Calculated properties

crystal & space group & functional & bulk elastic modulus [GPa] \\
\hline
CdZnCl4 & C2/m & PET-OMAD-S+D3(BJ) (machine-learned potential) & 28 \\